Calculated properties

## 4H-silicon carbide (space group P63mc, #186), Pd(Si), 4H polytype, charge +1, spin 1/2, on the hexagonal site of Si, about C3v symmetry, nucleus: Si with 4 C at 1.87 to 1.88 Å, 5.01 Å from the atom with the most spin, mean of 3 alike
PBEsol on HSE06 geometries results
remark: the isotropic part lacks core polarization
A_iso(²⁹Si): -14.0 MHz
axial spin-dipolar term b of the ²⁹Si A-tensor (A∥ = a_iso + 2b): -1.35 MHz

## β-silicon nitride, Ir(i), charge 0, spin 1/2, about C1 symmetry, nucleus: Si with 4 N at 1.72 to 1.77 Å, 2.69 Å from the atom with the most spin
PBEsol on HSE06 geometries results
remark: the isotropic part lacks core polarization
A_iso(²⁹Si): 1.26 MHz
axial spin-dipolar term b of the ²⁹Si A-tensor (A∥ = a_iso + 2b): -0.37 MHz

## c-silicon, (Se(Si) + Ge(Si)) complex, charge +1, spin 1/2, about C3v symmetry, nucleus: Si with 3 Si at 2.34 to 2.35 Å and 1 Se at 2.51 Å, 4.21 Å from the atom with the most spin, mean of 3 alike
PBEsol on HSE06 geometries results
remark: probably depends on the cell's size; the isotropic part lacks core polarization
A_iso(²⁹Si): -13.5 MHz
axial spin-dipolar term b of the ²⁹Si A-tensor (A∥ = a_iso + 2b): -9.51 MHz